orthorhombic Mo₁₅V (No. 65) was studied in DFT (r2SCAN), where its reflectivity at 450 nm equals 59 %, its reflectivity at 550 nm equals 58 %, its reflectivity at 633 nm equals 61 % and its reflectivity at 650 nm equals 61 %.
monoclinic K₃SbO₄ (No. 13) was studied in r²SCAN shifted to the HSE06 gap, where its photon energy hν at the 1 per micron onset of direct absorption equals 4.12 eV, its computed onset–gap separation (E_onset − E_gap) equals 0.40 eV, its photon energy hν at the 10 per micron onset of direct absorption equals 4.93 eV, its direct optical absorption coefficient α at λ = 589 nm equals 0.00 per μm and its ideal solar cell efficiency η (thickness L = 0.5 μm, direct absorption) equals 0.0 %.
rhombohedral SbAs₃ (No. 160) was studied in r²SCAN+rVV10, where its interband contribution to ε_2 at 0.5 eV equals 54, its interband contribution to ε_2 at 0.75 eV equals 43, its interband contribution to ε_2 at 1 eV equals 35, its interband contribution to ε_2 at 1.25 eV equals 33, its interband contribution to ε_2 at 1.5 eV equals 32 and its interband contribution to ε_2 at 2 eV equals 31.
Within r²SCAN+rVV10, triclinic C₁₆H₂₄CdN₈O₈ (No. 2) is found to have a Cd 4d PDOS per atom integrated over occupied states of 10, a centre of gravity of the occupied Cd 4d states with respect to the top of the valence band of -6.83 eV, a C 2p PDOS per atom integrated over occupied states of 2.6, a centre of gravity of the occupied C 2p states with respect to the top of the valence band of -5.60 eV, an O 2p PDOS per atom integrated over occupied states of 4.9 and a centre of gravity of the occupied O 2p states with respect to the top of the valence band of -4.21 eV.
Within r²SCAN+rVV10 shifted to the HSE06 gap, triclinic C₁₀H₁₈Cu₃N₄O₁₆P₄ (No. 2) is found to have a principal refractive index at 589 nm (27° from a) of 1.62, a refractive index n at 25° from [010] (λ = 589 nm) of 1.78 and a refractive index (589 nm, 57° from c) of 1.80.
orthorhombic Fe₁₁CrY (No. 44) was studied in DFT (r2SCAN), where its shear modulus equals 76.4 GPa, its Young's modulus equals 193 GPa, its Poisson ratio equals 0.26, its density equals 7.23 g/cc, its inverse volume compressibility equals 136 GPa and its elastic anisotropy (universal index) equals 0.09.
Within DFT (r2SCAN), tetragonal Fe₂TmB₂ (No. 139) is found to have a volume per atom of 11 Å^3/atom.
Within r²SCAN+rVV10 shifted to the HSE06 gap, tetragonal CuSrPS₄ (No. 82) is found to have a photon energy hν at the 1 per micron onset of direct absorption of 3.21 eV, a computed onset–gap separation (E_onset − E_gap) of 0.06 eV, a photon energy hν at the 10 per micron onset of direct absorption of 3.53 eV, a direct optical absorption coefficient α at λ = 589 nm of 0.00 per μm and an ideal solar cell efficiency η (thickness L = 0.5 μm, direct absorption) of 2.7 %.